DFT results

crystal	symmetry	case	method	electron effective mass [m0]
tetragonal bismuth scandium aluminum oxide Bi$_{2}$ScAlO$_{6}$	P4/mmm, #123	at 16 GPa	PBE	0.17